{"compound": "rhombohedral ordered Mg0.5Hg0.5O", "space_group": "#166", "method": "r²SCAN", "average volume per atom [Å³ per atom]": 13.3}
{"compound": "Sr4V4O11", "space_group": "R-3m", "method": "r²SCAN", "average volume per atom [Å³ per atom]": 13.1}